DFT results

HSE06 ΔSCF on r2SCAN+rVV10 geometries run on hydroxylated wurtzite ZnO(0001) surface with 5.6 OH per nm² in bridge sites, surface Zn atom (bonded to 4 O; 1.3 Å below the adsorbate-free surface's top heavy atom) beside the adsorbed product of the step O-Sn(OMe)3* + H2O → O-Sn(OH)(OMe)2* + MeOH (earlier: Sn(OMe)4 monomer binds at O-H and loses OMe as MeOH), coverage 0.92 per nm² (remark: its lab check passed, but had no case like this; the slab has an unscreened polarization field; the slab's own field lowers the top's lines by roughly 0.2 eV against the substrate's; its calibration, in a metal, may not carry over; the product may have lower forms) finished: binding energy E_b of the zinc 2p3/2 level with respect to the vacuum level of the surface without adsorbates (calibrated to one measured line) = 1024.84 eV